{"formula": "reaction MoH2(EtCp)2(g) + 7 N2H4(g) → Mo(s) + 14 HCN(g) + 17 H2(g)", "xc": "optB88-vdW//rev-vdW-DF2", "remark": "this method missed its lab check, putting depositions too far uphill", "electronic reaction energy [eV]": 16.23, "reaction free energy with each gas at 1 bar (200 °C) [eV]": -3.72, "reaction free energy with each gas at 1 bar (300 °C) [eV]": -6.94, "reaction free energy with each gas at 1 bar (400 °C) [eV]": -10.21}
{"formula": "conversion of gas-phase RuCl4 to solid elemental ruthenium and 2 equiv of Cl2 gas", "xc": "r2SCAN+rVV10//rev-vdW-DF2", "remark": "this method missed its lab check, putting depositions too far uphill", "electronic reaction energy [eV]": 1.99, "reaction free energy with each gas at 1 bar (200 °C) [eV]": 1.47, "reaction free energy with each gas at 1 bar (300 °C) [eV]": 1.37, "reaction free energy with each gas at 1 bar (400 °C) [eV]": 1.27}